DFT results

At the r2SCAN+rVV10 level, Ge/Ce co-doped tetragonal Hf₀.₅Zr₀.₅O₂ (P42/nmc) with 3.12% Ge and 3.12% Ce on the cation sites (zero external stress, random alloy modelled by one Hf₁₅Zr₁₅GeCeO₆₄ SQS) shows a density of 8.203 g/cm³ and an effective polar phonon frequency of 195 cm-1.
According to transition-state theory on RPBE//r2SCAN+rVV10, the etch step (*Ge)(*Si)(*SiH)Ge(OH) + H2O(g) → (*Ge)(*SiH)Ge(OH)2 + *SiH (H2O breaking the Ge-Si back bond) on Si₀.₅Ge₀.₅(100)-(2×1):H (one H per dimer atom) (at the reacting Ge, whose initial neighbours O, Si, Si and Ge sit at 1.81, 2.40, 2.48 and 2.45 Å, with cleavage of the 2.40 Å bond, lateral cell area 1.22 nm²) (remark: r2SCAN+rVV10 missed its lab check on barriers; one random arrangement of the alloy) has a log10 of the rate of crossing the barrier in s⁻¹ (from the gas at 1 Torr, per free site, 25 °C) of -26.5, a log10 of the rate of crossing the barrier in s⁻¹ (from the gas at 1 Torr, per free site, 250 °C) of -14.4 and a log10 of the rate of crossing the barrier in s⁻¹ (from the gas at 1 Torr, per free site, 600 °C) of -7.8.
According to HSE06 on r2SCAN geometries, a Zn atom (bonded to 4 O; 3.73 Å from the defect) at an O vacancy (charge +2; the missing O was bonded to 1 In and 2 Zn; nearest metals Zn at 2.1 Å, Zn at 2.1 Å, In at 2.5 Å, In at 3.4 Å and Zn at 3.5 Å) in non-crystalline In-Zn oxide of metal composition In:Zn = 1:1 (remark: such values missed their lab check; a learned potential made the glass) has a quadrupole coupling C_Q of ⁶⁷Zn of 17.3 MHz.
According to DD-r2SCAN, Ti on Al's site next to Y on Al's site in wurtzite AlN (P63mc) (in its lowest form at each charge) (remark: not checked against measurements) has a relaxation volume (charge +1, Fermi level at the valence band top) of 15.1 Å³, a relaxation volume (charge +1, Fermi level at the conduction band bottom) of 22.1 Å³, a slope of the formation energy with tensile biaxial strain in the (001) plane (charge +1, Fermi level at the valence band top) of -296 meV/%, a slope of the formation energy with tensile strain under uniaxial stress along [100] (charge +1, Fermi level at the valence band top, minimum over orientations) of -108 meV/% and a slope of the formation energy with tensile strain under uniaxial stress along [100] (charge +1, Fermi level at the valence band top, maximum over orientations) of -99 meV/%.